| formula | system | method | remark | net number of Rh atoms deposited per unit area per cycle at 100 °C [atoms/nm²] |
|---|---|---|---|---|
| thermal ALD of Rh on Rh(111) using RhH(PF$_{3}$)$_{4}$ and O$_{3}$ | doses: 10 Pa for 2 s then 100 Pa for 10 s, with 5 s purges | a mean-field microkinetic model on rev-vdW-DF2 (worse than guessing on published processes) | this model missed its lab check; unlimited, CVD-like growth from an endless supply of gas | 3.9 |